Task: estimate the r2SCAN+rVV10 result for a surface W atom (bonded to H and 10 W, and to C of the adsorbate; level with the adsorbate-free surface's top heavy atom) beside the adsorbed product of the step Cu(acac)2 → Cu(acac)* + acac* on clean (110) surface of tungsten (coverage = 0.88/nm2) (remark: the product may have lower forms).
Answer: bond length W-H 2.06 Å, shortest bond length W-W 2.65 Å, longest bond length W-W 3.19 Å and bond length W-C (to the adsorbate) 2.48 Å